Simulation summary

Q: What does r2SCAN give for monoclinic NiCo2RuSi8 [C2/m] ((100) in-plane biaxial strain of +2%) (remark: doubtful)?
A: The strain energy per atom is 9.876 meV per atom.

Q: What does r2SCAN give for tetragonal Ag2ClF [P4/mmm]?
A: The E_f is -0.9 eV atom⁻¹.

Q: What does PET-OMat-S (machine-learned potential) give for hexagonal Co3NiNb2 [P63/mmc]?
A: The mean atomic volume is 13 Å^3/atom.

Q: What does HSE06@PBE give for monoclinic ordered W0.25Mo0.75O3 [Pm] (-1.5% biaxial strain in (001), no Poisson relaxation)?
A: The calculated bandgap is 2.7 eV.

Q: What does r2SCAN give for monoclinic Zr5CN4 [C2/m]?
A: The mean atomic volume is 12 Å^3/atom.

Task: estimate the PBE result for monoclinic HfSnSiO6 [P2].
Answer: me* 0.76 mₑ

Task: estimate the PBE result for Zr2TaNbN4 [P-6m2].
Answer: frequency of the lowest Γ-point optical mode (negative values denote imaginary frequencies) 91.22 cm^-1

Q: What does WC give for MnP-type FeAs [Pnma] (+1.2% biaxial strain in the (010) plane)?
A: The total magnetic moment per atom is 0.0 μB/atom.

Q: What does PET-OMAD-S (machine-learned potential) give for monoclinic Mo3Ti3Ge5 [Cm]?
A: The E_f is 0.0 eV atom⁻¹.

Task: estimate the SCAN result for Co3Pt2Si10 [I4/mmm] (on the lattice of Co3Ni2Si10).
Answer: near-Fermi-level density of states (DOS, window half-width ≈ 0.4 eV) 0.195 states/eV per atom

Task: estimate the HSEsol result for rhombohedral SnSrS3 [R3m] (at a pressure of 3 GPa).
Answer: calculated bandgap 0.7 eV

Q: What does PBE give for Ga5AlN6 [P31m] (+0.75% biaxial strain in the (0001) plane)?
A: The frequency of the lowest Γ-point optical mode (negative values denote imaginary frequencies) is 144.8 cm^-1, the direction-averaged optical dielectric constant is 5.755, the polarization-averaged long-wavelength refractive index is 2.399 and the optical anisotropy Δn (ne − no) is 0.025.

Task: estimate the r2SCAN result for monoclinic ordered Ta0.25Nb0.75S2 [P2/m].
Answer: near-Fermi-level density of states (DOS, window half-width ≈ 0.4 eV) 0.533 states/eV per atom

Q: What does MACE-MPA-0 (machine-learned potential) give for Sn2CGe [P3m1]?
A: The elastic stiffness coefficient c44 is 22.97 GPa.

Q: What does PBEsol give for Ni3TeO6 [R3] (spins ferromagnetic)?
A: The total magnetic moment per atom is 0.6 μB/atom.

Task: estimate the HSE06 result for trigonal HgPbSTe [P3m1].
Answer: calculated bandgap 0.6 eV